DFT results

According to ωB97X-D3(BJ), the SiHCl3 + SiH2Cl2 → SiHCl2SiHCl2 + HCl silylation transition state in the gas phase (via the spin-singlet route) has a H-Cl distance (forming bond) of 1.66 Å and a H-Cl Mayer bond order (forming bond) of 0.33.
According to ωB97X-D3(BJ), the reactant complex of the gas-phase protolysis ScCl3 + CH3OH → Sc(CH3O)Cl2 + HCl (singlet) has a H-Cl distance (bond that the reaction forms) of 3.19 Å and a H-Cl Mayer bond order (bond that the reaction forms) of 0.00.